DFT results

Ti2GaN (titanium gallium nitride) in Cmcm, #63, (0 0 1) surface by r2SCAN meta-GGA -> surface energy 1.51 J/m²
ZrNi4Ge2 in P42/mnm, (101) surface, no spin by DFT-LDA -> surface energy 2.29 J/m²
Ta2GeC(10-11) slab in P63/mmc, #194 by r2SCAN meta-GGA -> surface energy 2.23 J/m²
Zr3Ti2Si3 (zirconium titanium silicide) in P63/mcm, #193, (11-20) surface by r2SCAN meta-GGA -> surface energy 2.36 J/m²